DFT results

DFT-PBEsol predicts that BeHgZn2Te4 (R3m) has a ρ_calc of 6.300 g/cm^3, a ⟨d_NN⟩ of 2.579 angstrom, an a-axis length of 4.283 angstrom, a cell parameter along the c axis of 42.35 angstrom and a mean distance between the tellurium site and the 4 closest atoms of 2.636 angstrom.

PET-OMat-S (machine-learned potential) predicts that LiGe2P3 (Cc) has a polycrystalline transverse sound velocity of 3.044 km/s and a θ_D^el of 366.3 K.

DFT-HSE06 gives AlNi₂Ta (P4/mmm, no. 123) a heat of formation of -0.42 eV atom⁻¹.

DFT-PBEsol predicts that D019 Mn₃Sn has a polycrystalline transverse sound velocity of 2.965 km/s and a θ_D^el of 417.0 K.